Computed values

At the DFT-PBEsol level, NiCo4(001) in Immm, #71 (12.2 Å thick film) shows a DOS near EF (about ±0.2 eV) of 1.179 states/eV per atom, a spin polarization P close to the Fermi level of -75.22 % and a highest spin moment of any atom of 1.860 Bohr magnetons. According to rMS-RPBEl, AgCs5O2Te in P4/mmm, #123 has an electron effective mass m* of 0.58 m_e.